DFT results

HSE06 gives orthorhombic B2K3Nb2O12Ru in Ima2, orthorhombic a calculated band gap of 2.24 eV. HSE06+D3 predicts that triclinic Mn2S4V in P-1, triclinic has a calculated band gap of 0.84 eV. r2SCAN+rVV10 gives monoclinic BiLaO2 in P2_1/m, monoclinic (spin polarisation off) a calculated band gap of 0.00 eV. HSE06 gives rhombohedral AuO2Rh in R-3m, rhombohedral a calculated band gap of 1.67 eV.